r²SCAN run on ScSi (I4_1/amd) finished: shear modulus = 73 GPa, Young's modulus = 179 GPa